amorphous In-Zn oxide (In:Zn = 1:5), Zn atom (bonded to 4 O; to 5 O without the defect; 2.55 Å from the defect) at an O vacancy (charge +2; the missing O was bonded to 3 In and 2 Zn; nearest metals In at 2.5 Å, In at 2.5 Å, Zn at 2.5 Å, In at 2.6 Å and Zn at 2.7 Å) by DFT (r2SCAN) (remark: not checked against measurements; a learned potential made the glass; without the cell's charged background, about 0.2 eV higher per unit of positive charge; with the core hole its sign may differ) => initial-state Zn 1s binding-energy shift (relative to its element's mean in the defect-free film) -0.26 eV, initial-state Zn 1s binding-energy shift (relative to the same atom without the defect) 0.24 eV